DFT results

When Br in an interstitial position in Nb4O5 in P4_2/nmc, tetragonal is calculated with DFT-r2SCAN, the effective volume of one added bromine atom is 21.7 Å³ and the net spin moment change of the simulation cell after inserting one bromine atom is 0.78 μ_B.
We ran DFT-r2SCAN on interstitial Br in IrO3 in R-3c and found that its effective volume of one added bromine atom is 33.7 Å³ and its net spin moment change of the simulation cell after inserting one bromine atom is 0.44 μ_B.
We ran DFT-r2SCAN on Br in an interstitial position in Sc3ZrN3 in I-43m, cubic (remark: with one N atom pushed out of its site) and found that its effective volume of one added bromine atom is 15.6 Å³.
When Br in an interstitial position in CdZn3Se4 in P-43m, cubic is calculated with DFT-r2SCAN, the effective volume of one added bromine atom is 30.2 Å³ and the net spin moment change of the simulation cell after inserting one bromine atom is 1 μ_B.
When Br in an interstitial position in Sr2Fe2OSe2F2 in I4/mmm, tetragonal is calculated with DFT-r2SCAN (remark: with one Se atom pushed out of its site), the effective volume of one added bromine atom is 40.2 Å³.
When Br in an interstitial position in MgHg3Te4 in P-43m, cubic is calculated with r2SCAN+rVV10, the effective volume of one added bromine atom is 35.5 Å³ and the net spin moment change of the simulation cell after inserting one bromine atom is 0.00 μ_B.
We ran DFT-r2SCAN on Br in an interstitial position in BiIn2Te3 in Immm, orthorhombic and found that its effective volume of one added bromine atom is 77.7 Å³ and its net spin moment change of the simulation cell after inserting one bromine atom is 0.00 μ_B.
When interstitial Br in Co14Ni in P42/mnm is calculated with DFT-r2SCAN (remark: with one Co atom pushed out of its site), the effective volume of one added bromine atom is 28.1 Å³.